{"compound": "bare AlN (101̄0) substrate", "system": "Zr atom (in C9H17N2Zr; bonded to 2 N and 5 C, and to 2 N and Al of the surface) of reacted ZrCp(NMe2)3 (split into C9H17N2Zr (on Al and N) and C2H6N (on Al)), adsorbate coverage of 0.59 per nm²", "method": "r²SCAN ΔSCF on r²SCAN+rVV10 geometries", "remark": "not checked against measurements; other products may be lower; less sure for a transition metal in a compound", "initial-state part of the Zr 3d5/2 shift (relative to Zr bonded to 3 N and 5 C in gaseous ZrCp(NMe2)3) [eV]": 2.62}